PBEsol gives V substituting for Ti (14-fold site) in HfTi4N (P-1) (1 in 24) a unit-cell edge length a of 5.168 angstrom, a unit cell dimension b of 5.610 angstrom, a unit cell dimension c of 7.048 angstrom, a doped-site bond distance d_avg, averaged over the 2 nearest neighbours of 1.998 angstrom and a relative change in volume per atom of -0.644 %.